Within DFT (PBEsol), BaSrAl4S4Se4 in C222 is found to have a hole eff. mass (directional harmonic avg.) of 0.800 mₑ, a G_H of 20.53 GPa, a Hill Young's modulus E_H of 51.66 GPa, a highest Γ-point phonon frequency of the simulation cell of 474.1 cm-1, a BaAl2S2Se2–SrAl2S2Se2 mixing energy (Cccm endmembers as reference) of 2.561 meV/atom and a Voigt-Reuss-Hill Poisson ratio ν_VRH of 0.258.
Within rVV10, a 2D sheet of Li2TeCl6 in P-31m (1 layer) is found to have a hole eff. mass (directional harmonic avg.) of 2.370 mₑ.
MgZnC2N4 in P2/m was studied in DFT (r2SCAN) (remark: doubtful), where its hole eff. mass (directional harmonic avg.) equals 0.799 mₑ.
Within r2SCAN+D3(BJ), Mg2Al2S3Te2 in P-3m1 is found to have a hole eff. mass (directional harmonic avg.) of 0.371 mₑ.
Zr3GeO8 in P-43m was studied in DFT (LDA) (remark: doubtful), where its hole eff. mass (directional harmonic avg.) equals 2.598 mₑ.
Within hybrid DFT (HSE06), CsRbLi2Cd2Te4 in C222 is found to have a hole eff. mass (directional harmonic avg.) of 0.516 mₑ, a G_H of 10.15 GPa, a Hill Young's modulus E_H of 25.69 GPa, a CsLiCdTe2–RbLiCdTe2 mixing energy (I-4m2 endmembers as reference) of 1.329 meV/atom, a Voigt-Reuss-Hill Poisson ratio ν_VRH of 0.266 and an aggregate compressional wave velocity V_P of 2.587 km/s.
Y2CI2 in P-3m1 was studied in optB88-vdW, where its hole eff. mass (directional harmonic avg.) equals 0.471 mₑ.
A sheet of α-ZrNCl in Pmmn (3 layers) was studied in r2SCAN+rVV10, where its hole eff. mass (directional harmonic avg.) equals 0.483 mₑ.
zircon-type YVO4 was studied in DFT (LDA), where its hole eff. mass (directional harmonic avg.) equals 4.118 mₑ.
SbTeBr in P3m1 was studied in rVV10, where its hole eff. mass (directional harmonic avg.) equals 0.469 mₑ.
Within DFT (LDA), a 2D sheet of stibnite Sb2S3 (1 layer) is found to have a hole eff. mass (directional harmonic avg.) of 1.353 mₑ.
Within TASK, Fr4NaAg3S4 in C2/m (remark: doubtful) is found to have a hole eff. mass (directional harmonic avg.) of 1.537 mₑ.
Sr2Ca3Bi2O2 in P-4m2 was studied in DFT (r2SCAN), where its hole eff. mass (directional harmonic avg.) equals 0.230 mₑ, its G_H equals 29.75 GPa, its Hill Young's modulus E_H equals 74.65 GPa, its Sr5Bi2O2–Ca5Bi2O2 mixing energy (P4/mmm endmembers as reference) equals 12.13 meV/atom, its Voigt-Reuss-Hill Poisson ratio ν_VRH equals 0.255 and its aggregate compressional wave velocity V_P equals 4.154 km/s.
Ba4SiGe3N8 in P-4 was studied in TASK, where its hole eff. mass (directional harmonic avg.) equals 1.204 mₑ and its median energy of optical transitions equals 8.375 eV.
Zn3SiGe2P6 in C2 was studied in MN12-SX, where its hole eff. mass (directional harmonic avg.) equals 0.244 mₑ.
Within r2SCAN+D3(BJ), a 2D sheet of Sn3ZnO4 in Amm2 (1 layer) is found to have a hole eff. mass (directional harmonic avg.) of 5.066 mₑ.